Calculated properties

Within DFT (r2SCAN), an O atom (bonded to 2 In and 1 Ga; 2.67 Å from the defect) at interstitial H (charge -1; as a hydroxyl; nearest metals Zn at 2.6 Å, Zn at 2.7 Å, In at 2.7 Å, Ga at 3.1 Å and Ga at 3.3 Å) in amorphous InGaZnO4 (remark: not checked against measurements; a learned potential made the glass; metals trap two of the electrons, and in HSE06 such forms are almost never as stable as charge +1; includes a lasting rearrangement of the glass; without the cell's charged background, about 0.2 eV higher per unit of positive charge; with the core hole its sign may differ) is found to have an initial-state O 1s core-level binding energy shift relative to the O average in the defect-free film of -0.23 eV and an O 1s binding energy shift without final-state effects, relative to the same atom in the absence of the defect of 0.11 eV.